First-principles data

Ni7O8 (P4/mmm); PBE+U; magnetic moment per atom 0.00 μB/atom
EuCu2Ge2 (I4/mmm); r2SCAN; magnetic moment per atom 0.00 μB/atom
MnRu (Pnma); r2SCAN; magnetic moment per atom 0.00 μB/atom
2H-AuAlO2 (P6_3/mmc); r2SCAN; magnetic moment per atom 0.00 μB/atom
Sr2SeS (R-3m); r2SCANh; magnetic moment per atom 0.00 μB/atom
RbSmO2 (R-3m); r2SCAN (remark: 4f moments left out); magnetic moment per atom 0.00 μB/atom
Ba2Sr(PO4)2 (R3m); r2SCAN+rVV10; magnetic moment per atom 0.00 μB/atom
Ba4Fe3O10 (Cmce); r2SCAN+U (remark: the magnetic order is undecided); magnetic moment per atom 0.71 μB/atom
Rb2AgPdI6 (P21/c); r2SCAN+rVV10; magnetic moment per atom 0.00 μB/atom
Sr2CrTcO6 (Cmc2_1); r2SCAN+U; magnetic moment per atom 0.10 μB/atom
NiPtSe2 (P4_2/m); r2SCAN; magnetic moment per atom 0.00 μB/atom
K2NaCrF6 (Fm-3m); r2SCAN; magnetic moment per atom 0.00 μB/atom
PON (phosphoryl nitride) (Fmm2); r2SCAN+rVV10; magnetic moment per atom 0.00 μB/atom
filled skutterudite LaFe4As12; r2SCAN; magnetic moment per atom 0.06 μB/atom; vs expt.: saturation moment per atom 0.0071 μB (filled skutterudite, polycrystal)
TlCrSe2 (R3m); HSE06; magnetic moment per atom 0.00 μB/atom
V2CrRuP4 (Cmce); r2SCAN; magnetic moment per atom 0.07 μB/atom
NiTiS2 (P3m1); PBEsol; magnetic moment per atom 0.00 μB/atom
Ba2ZnWO6 (barium zinc tungstate) (P6_3mc); r2SCAN; magnetic moment per atom 0.00 μB/atom
KB2H7 (Pbca); r2SCAN; magnetic moment per atom 0.00 μB/atom
LiLaMgSb2 (P3m1); r2SCAN; magnetic moment per atom 0.00 μB/atom
CsNaCoI4 (I-4); HSE06; magnetic moment per atom 0.43 μB/atom
SrMg(CO3)2 (R-3c); r2SCAN; magnetic moment per atom 0.00 μB/atom
RbBiO3 (P3); r2SCAN; magnetic moment per atom 0.00 μB/atom
tetragonal rubidium hexaiodostannate(IV); r2SCAN+rVV10; magnetic moment per atom 0.00 μB/atom